First-principles data

Ge-substituted ZrO2 with the tetragonal P42/nmc structure and an Ge cation fraction of 3.12%, unstressed, disorder represented by a single Zr31GeO64 quasirandom cell | r2SCAN+rVV10 (remark: not checked against measurements) | minimum pseudocubic lattice parameter 5.077 Å | intermediate edge length of the pseudocubic cell 5.077 Å | pseudocubic long-axis length 5.195 Å